According to DFT-r2SCAN, La21Mn8Sn7C12 (space group No. 225) (remark: metallic, and in good metals electrons carry most of the heat) has a bulk-to-shear modulus ratio of 1.55, a longitudinal sound velocity vL of 4.31 km/s, a transverse sound velocity of 2.54 km/s, an average speed of sound of 2.82 km/s, a θ_Debye of 290 K and a minimum lattice thermal conductivity κ_min of 0.63 W m⁻¹ K⁻¹. According to DFT-r2SCAN, CeSi5 (space group No. 71) has an average Bader charge of Ce of 1.37 e and an average Bader charge of Si of -0.27 e. At the r2SCAN+rVV10 level, KPdPaSe3 (space group No. 63) shows a valence-band separation Ev1 − Ev2 of 0.03 eV. At the r2SCAN+rVV10 level, In(IO3)3 (space group No. 148) shows a rate of change of the band gap with pressure of -13.6 meV/GPa, a calculated dE_g/d ln V of 0.55 eV, a calculated logarithmic volume derivative of the minimum direct bandgap of 0.31 eV and a bulk modulus of 40.4 GPa. According to DFT-r2SCAN, Y3Au2Al7 (space group No. 65) has a DOS at EF of 0.44 per eV per atom. According to r2SCAN+U, CrSnSbO6 (space group No. 102) has a rate of change of the band gap with pressure of 27.2 meV/GPa, a calculated dE_g/d ln V of -5.82 eV, a calculated logarithmic volume derivative of the minimum direct bandgap of -6.01 eV, a fractional change in magnetic moment per fractional change in volume of 0.16 and a bulk modulus of 214 GPa. At the DFT-r2SCAN level, Zr3Mn2Ni (space group No. 123) shows a free-carrier plasma frequency of 2.91 eV, a vF,rms of 3.08 ×10⁵ m/s, a product of resistivity and mean free path of 19.6 ×10⁻¹⁶ Ω m², a ħω_p,min of 1.43 eV, a maximum Drude plasma frequency of 3.42 eV and a figure of merit ρλ along the optimal transport axis of 14.3 ×10⁻¹⁶ Ω m². According to DFT-r2SCAN, Y3RhZn2 (space group No. 65) has a K0 of 78 GPa.